DFT results

Q: What does TASK give for LaCoPdSb2 (lanthanum cobalt palladium antimonide) (P4/nmm, No. 129)?
A: The calculated energy band gap is 0.00 eV.

Task: estimate the PBEsol result for Lu2Sc6SbAs7 (Imm2) (+2% uniaxial strain along [010], other dimensions held).
Answer: calculated energy band gap 0.00 eV

Task: estimate the PBEsol result for Mg4HgPbSe4Te2 (Cm, No. 8) (biaxially strained by +3% in the (010) plane, cell otherwise fixed).
Answer: calculated energy band gap 0.87 eV

Q: What does HSE06 give for In4CuO7 (indium copper oxide) (C2/m, No. 12) (at 16 GPa)?
A: The calculated energy band gap is 0.00 eV.